Simulation summary

Cu3 Mo1 Ti2 in #156
functional: EAM (force field)
remark: doubtful: it relaxed to a cell whose proportions differ from the given one's by over 8%
bulk modulus B: 100 GPa

Sn3GeO4 in Cm
functional: HSE06@PBE
calculated band gap Eg: 2.15 eV

BiSbTe4 in P-6m2
functional: DFT (PBE)
density of states N(E) averaged over approximately EF ± 0.2 eV: 0.710 states/eV per atom

Al1 In5 N6 in #146
functional: WC
remark: doubtful: it includes the strain energy of another functional's geometry
formation enthalpy: -0.21 eV/atom

O6 Pb2 Sn1 Ti1 in #38
functional: DFT (r2SCAN)
conduction-band effective mass: 1.14 m_e

AgI in Fm-3m
functional: GW (G0W0 from PBE)
calculated band gap Eg: 1.66 eV
observed: AgI (phase not stated): band gap 2.8 eV (direct)

Ga1 In2 Sb3 in #44
functional: DFT (PBE)
formation enthalpy: -0.13 eV/atom

Br2 Cd1, two-dimensional (2D) nanosheet, both in-plane lattice constants changed by +1.5%
functional: DFT (r2SCAN)
calculated band gap Eg: 3.92 eV